| Compound | Symmetry | Case | Method | Formation energy from the elements [eV atom⁻¹] | expt. |
|---|---|---|---|---|---|
| Ag3NiF6 | P21/c, No. 14 | - | r2SCAN+U | -1.56 | - |
| α-Ta2C | P-3m1, No. 164 | - | r2SCAN | -0.70 | formation enthalpy = -197.5 kJ/mol (298 K) |
| C14 Laves phase TaFe2 | - | - | r2SCAN | -0.08 | formation enthalpy = -13.8 kcal/mol (298 K) |
| K2Se2 | P-62m, No. 189 | - | r2SCAN | -1.12 | - |
| LiSi2O4(OH) | C2/m, No. 12 | - | r2SCAN | -2.52 | - |
| Ni(NO3)2·2H2O | P21/c, No. 14 | - | r2SCAN+U+rVV10 | -0.81 | - |
| BaTa2V2O11 | R-3m | - | r2SCAN+U | -2.96 | - |
| Gd2PtGe2 | C2/m, No. 12 | - | r2SCAN | -1.07 | - |
| Zn3BeS4 | R3m, No. 160 | - | HSE06 | -0.98 | - |
| Y3NiGaS7 | P63, No. 173 | - | r2SCAN | -1.76 | - |
| Ti2CrPd | Fm-3m, No. 225 | - | r2SCAN | -0.18 | - |
| Mn5Co | Cmmm | - | r2SCAN | -0.06 | - |
| Cu2B2Te3S | C2, No. 5 | - | HSE06 | -0.05 | - |
| TiVO4 | C2221, No. 20 | - | HSE06 | -2.88 | - |
| TiFeAs | Pnma, No. 62 | - | r2SCAN | -0.67 | - |
| Nd6UO12 | R-3 | - | r2SCAN | -3.67 | - |
| Ca2Pt3O8 | R-3m, No. 166 | - | r2SCAN | -1.54 | - |
| Ba2ZnF6 | I4/mmm, No. 139 | - | r2SCAN | -3.66 | - |
| LaVOTe2 | C2/m, No. 12 | - | r2SCAN+rVV10 | -1.91 | - |
| TiCu4Al | Cmmm, No. 65 | - | r2SCAN | -0.22 | - |
| HgInPSe | R3m, No. 160 | - | r2SCAN | -0.33 | - |
| CuAu-type NaBi | - | - | r2SCAN | -0.39 | formation enthalpy = -0.338 eV/atom (298 K) |
| Mg4Rh7P6 | Im-3m, No. 229 | - | r2SCAN | -0.84 | - |
| TiFeGe | Ima2 | no spin | r2SCAN | -0.39 | - |